| compound | space group | theory | remark | net magnetic moment μ [μ_B/atom] |
|---|---|---|---|---|
| ZnCuTmAs2 | P3m1 | r2SCAN | 4f moments left out | 0.00 |
| Sn3AlMn2Si3 | I4mm | r2SCAN | - | 0.00 |
| TaGa2Cu2Se5 | C2/m | r2SCAN+rVV10 | - | 0.00 |
| magnesium aluminum oxide | R-3m | r2SCAN | - | 0.00 |